DFT results

## ScTaN2 in P63/mmc
HSE06 results
calculated bandgap energy: 0.16 eV

## BiTa3O9 in P21/m
DD-r2SCANH with spin-orbit coupling results
calculated bandgap energy: 4.53 eV